Calculated properties

At the harmonic transition-state theory on r2SCAN+rVV10//rev-vdW-DF2 level, dissociation of adsorbed CI into C* and I* on Ru(0001) (remark: the same calculation in rev-vdW-DF2 missed its lab check on barriers; no saddle was found on the path) shows a log10 of the forward rate constant in s⁻¹ (200 °C) of 13.0, a log10 of the forward rate constant in s⁻¹ (300 °C) of 13.1, a log10 of the forward rate constant in s⁻¹ (400 °C) of 13.1 and a log10 of the backward rate constant in s⁻¹ (300 °C, per site at unit coverages) of -5.6.